Crystal  Symmetry  System  Method  Remark  Isotropic ²⁹Si hyperfine parameter A<sub>iso</sub> [MHz]  ²⁹Si dipolar hyperfine coupling T (A∥ = a<sub>iso</sub> + 2T) [MHz]
diamond cubic Si  Fd-3m  Zn on Si's site next to interstitial C, charge -1, spin 1/2, about C2v symmetry, nucleus: Si with 1 C at 1.80 Å and 3 Si at 2.33 to 2.46 Å, 1.8 Å from the atom with the most spin, mean of 2 alike  r2SCAN on HSE06 geometries  a lower, rearranged state exists; the isotropic part lacks core polarization  32.8  -0.76
4H-SiC  No. 186  vacancy–B defect pair (Va<sub>C</sub>–B<sub>Si</sub>), 4H polytype, charge 0, spin 1/2, on the hexagonal site of C and the quasi-cubic site of Si, about Cs symmetry, nucleus: Si with 3 C at 1.88 to 1.93 Å, 3.11 Å from the atom with the most spin, mean of 2 alike  HSE  the isotropic part lacks core polarization  -54.2  -9.15
alpha-quartz SiO2  P3221  N on O's site, charge 0, spin 1/2, about C1 symmetry, nucleus: Si with 3 O at 1.61 to 1.62 Å and 1 N at 1.70 Å, 1.7 Å from the atom with the most spin, mean of 2 alike  DD-PBE0 on HSE06 geometries  the isotropic part lacks core polarization  41.6  -0.86
beta-Si<sub>3</sub>N<sub>4</sub>  No. 176  P on the Si site (P<sub>Si</sub>), charge -2, spin 1/2, about C1 symmetry, nucleus: Si with 4 N at 1.73 to 1.74 Å, 5.55 Å from the atom with the most spin  HSE  this charge is never the stable one; the isotropic part lacks core polarization  -5.55  -0.20
baddeleyite-type HfO<sub>2</sub>  -  Si–C defect pair (Si<sub>Hf</sub>–C<sub>O</sub>), charge +3, spin 1/2, on the O site with 3 Hf at a mean 2.08 Å, about C1 symmetry, nucleus: Si with 4 O at 1.71 to 1.83 Å and 1 C at 1.84 Å, part of the defect, 1.84 Å from the atom with the most spin  PBEsol on HSE06 geometries  the isotropic part lacks core polarization  -62.0  -5.30
sinoite (Si<sub>2</sub>N<sub>2</sub>O)  -  Cu on the Si site (Cu<sub>Si</sub>), charge 0, spin 3/2, about C1 symmetry, nucleus: Si with 1 O at 1.61 Å and 3 N at 1.70 to 1.75 Å, 3.11 Å from the atom with the most spin  HSE  the isotropic part lacks core polarization  10.1  -0.38
hafnon (HfSiO<sub>4</sub>)  -  vacant Hf site (Va<sub>Hf</sub>), charge -3, spin 1/2, about Cs symmetry, nucleus: Si with 4 O at 1.58 to 1.66 Å, 3.24 Å from the atom with the most spin  PBEsol on HSE06 geometries  this charge is never the stable one; the isotropic part lacks core polarization  4.84  -0.15
zinc-blende SiGe  No. 216  vacancy–P defect pair (Va<sub>Si</sub>–P<sub>Ge</sub>), an ordered alloy, charge 0, spin 1/2, about Cs symmetry, nucleus: Si with 4 Ge at 2.40 to 2.41 Å, 6.1 Å from the atom with the most spin, mean of 2 alike  DD-PBE0 on HSE06 geometries  the isotropic part lacks core polarization  -11.7  -2.43